Calculated properties

At the DFT-r2SCAN level, Ca1 F8 Li2 Np1 (C2) shows a d$_{NN}$(Li–F) of 1.89 Å, a d$_{NN}$(Np–F) of 2.24 Å and a d$_{NN}$(Ca–F) of 2.31 Å.